{"compound": "first transition state for Si-O bond cleavage by HF with H₃O⁺ in the SiO₂ cluster model Si(OSiH₃)F₂-OSiH₃ in water", "system": "3 further explicit waters, etchant at 1 mol/L, its parts already together, associative path; at this point: Si-F forms and H transfer", "method": "ωB97M-V/SMD//B3LYP-D4", "Si-O WBO (bond to leaving group)": 0.73, "intrinsic atomic orbital partial charge on the central silicon atom [e]": 2.01, "IAO partial charge of the leaving oxygen atom [e]": -1.02, "Si-F WBO (bond being formed)": 0.27}
{"compound": "the third transition state in the aqueous cleavage of the Si-O bond of Si(NH2)3-OSiH3 (a cluster model of silicon oxynitride) by HF with H3O⁺", "system": "3 further explicit waters, etchant at 1 mol/L, its parts already together, associative path; at this point: Si-O forms", "method": "ωB97M-V/SMD//B3LYP-D4", "Si-O WBO (bond to leaving group)": 0.68, "intrinsic atomic orbital partial charge on the central silicon atom [e]": 1.83, "IAO partial charge of the leaving oxygen atom [e]": -1.02, "Si-O WBO (bond being formed)": 0.14}
{"compound": "TS1 for Si–O bond cleavage in Si(OH)₂F-OSi(OH)₃ (SiO₂ cluster model) by aqueous NH₂O⁻", "system": "3 further explicit waters, etchant at 1 mol/L, associative path; at this point: Si-O forms and H transfer", "method": "ωB97M-V/SMD//B3LYP-D4", "Si-O WBO (bond to leaving group)": 0.70, "intrinsic atomic orbital partial charge on the central silicon atom [e]": 1.94, "IAO partial charge of the leaving oxygen atom [e]": -1.03, "Si-O WBO (bond being formed)": 0.21}
{"compound": "first transition state in the aqueous cleavage of the Si-O bond of Si-OH at a corner of the cage Si4O6, whose other corners bear H (a cluster model of SiO2) by F⁻", "system": "3 further explicit waters, etchant at 1 mol/L, associative path; at this point: Si-F forms", "method": "ωB97M-V/SMD//B3LYP-D4", "Si-O WBO (bond to leaving group)": 0.82, "intrinsic atomic orbital partial charge on the central silicon atom [e]": 1.91, "IAO partial charge of the leaving oxygen atom [e]": -0.89, "Si-F WBO (bond being formed)": 0.14}
{"compound": "first intermediate on the reaction profile for Si-O bond breaking in water with HF as the etchant (SiO₂ represented by the Si(OH)₂F-OSiH₃ cluster)", "system": "no further explicit waters, etchant at 1 mol/L, associative path; at this point: adduct", "method": "ωB97M-V/SMD//B3LYP-D4", "Si-O WBO (bond to leaving group)": 0.71, "intrinsic atomic orbital partial charge on the central silicon atom [e]": 2.00, "IAO partial charge of the leaving oxygen atom [e]": -1.03}
{"compound": "the third transition state in the aqueous cleavage of the Si-O bond of SiF3-OSiH3 (a cluster model of SiO2) by HCl", "system": "3 further explicit waters, etchant at 1 mol/L, its parts already together, associative path; at this point: Si-Cl forms and 2 H transfers", "method": "ωB97M-V/SMD//B3LYP-D4", "Si-O WBO (bond to leaving group)": 0.55, "intrinsic atomic orbital partial charge on the central silicon atom [e]": 1.89, "IAO partial charge of the leaving oxygen atom [e]": -0.94, "Si-Cl WBO (bond being formed)": 0.42}
{"compound": "the second transition state in the aqueous cleavage of the Si-O bond of Si(OSiH3)(OH)F-OSiH3 (a cluster model of SiO2) by acid hydrolysis with H3O⁺", "system": "3 further explicit waters, etchant at 1 mol/L, associative path; at this point: 2 H transfers", "method": "ωB97M-V/SMD//B3LYP-D4", "Si-O WBO (bond to leaving group)": 0.51, "intrinsic atomic orbital partial charge on the central silicon atom [e]": 1.93, "IAO partial charge of the leaving oxygen atom [e]": -0.97}
{"compound": "the second intermediate in the aqueous cleavage of the Si-O bond of Si(OSiH3)2F-OSiH3 (a cluster model of SiO2) by water (helped by NH3)", "system": "3 further explicit waters, etchant at 1 mol/L, associative path; at this point: adduct", "method": "ωB97M-V/SMD//B3LYP-D4", "Si-O WBO (bond to leaving group)": 0.69, "intrinsic atomic orbital partial charge on the central silicon atom [e]": 1.91, "IAO partial charge of the leaving oxygen atom [e]": -1.02}